DFT results

hexagonal ordered Mg₆ZnIn₁.₅Ga₀.₅ (P6̄), +1% biaxial strain in the (10-10) plane
functional: DFT-r2SCAN
N(E) within ~0.4 eV of E_F: 0.363 states/eV per atom
strain energy E_s: 1.304 meV per atom
average in-plane stress (tensile positive): 0.807 GPa

triclinic Sr₄Ru₂CoNiSi₄ (P1)
functional: DFT-PBEsol
N(E) within ~0.4 eV of E_F: 0.615 states/eV per atom

tetragonal Mn₂Ga₃ (P4/m), spins alternating (001) planes
functional: MGGAC
N(E) within ~0.4 eV of E_F: 0.340 states/eV per atom
max. atomic spin moment m_s: 3.370 μB

orthorhombic Nb₆MoRu (Pmmm)
functional: DFT-r2SCAN
N(E) within ~0.4 eV of E_F: 0.713 states/eV per atom
energy difference ΔE with respect to the I4/mmm ordered configuration: 0.899 meV per atom

monoclinic Co₂Au₁₀InSn₃ (Cm), no spin
functional: DFT-HSE06
remark: doubtful: it relaxed to a cell whose proportions differ from the given one's by over 8%
N(E) within ~0.4 eV of E_F: 0.347 states/eV per atom
energy difference ΔE relative to the calculation started from ferromagnetic (FM) order: 1854 meV per Co atom

tetragonal Co₁₅AgSn₄ (P4/mmm)
functional: DFT-HSE06
N(E) within ~0.4 eV of E_F: 0.244 states/eV per atom
spin polarization near the Fermi level: -1.95 %
max. atomic spin moment m_s: 2.052 μB

FePd2Zn (I4/mmm), spins up-up-down-down
functional: DFT-PBEsol
N(E) within ~0.4 eV of E_F: 0.786 states/eV per atom
max. atomic spin moment m_s: 3.101 μB

W4ReMo3Sn4 (Amm2)
functional: DFT-r2SCAN
N(E) within ~0.4 eV of E_F: 0.398 states/eV per atom